compound & symmetry & case & method & remark & Si-29 contact hyperfine constant [MHz] & ²⁹Si anisotropic HFCC A$_{aniso}$ (A∥ = A$_{iso}$ + 2A_aniso) [MHz] \\
\hline
c-Si & - & substitutional gold impurity adjacent to an interstitial vanadium atom, charge 0, spin 1, about C3v symmetry, nucleus: Si with 3 Si at 2.32 to 2.33 Å and 1 Au at 2.34 Å, 4.92 Å from the atom with the most spin & DD-PBE0 on HSE06 geometries & the isotropic part lacks core polarization & 9.86 & 5.04 \\
4H-SiC & #186 & aluminum–boron defect pair (Al$_{\mathrm{Si}}$–B$_{\mathrm{C}}$), 4H polytype, charge +1, spin 1/2, on the hexagonal site of Si and the quasi-cubic site of C, about Cs symmetry, nucleus: Si with 3 C at 1.87 to 1.90 Å and 1 B at 1.93 Å, 1.93 Å from the atom with the most spin & DD-PBE0 on HSE06 geometries & this charge is never the stable one; probably depends on the cell's size; the isotropic part lacks core polarization & 10.3 & 0.43 \\